DFT results

compound; symmetry; method; remark; enthalpy of mixing ΔH_mix from the Fd-3m end members ZnIn2S4 and HgIn2S4 [meV atom⁻¹]
ZnHgIn4S8; F-43m; SCAN; doubtful: it includes the strain energy of another functional's geometry; 8.533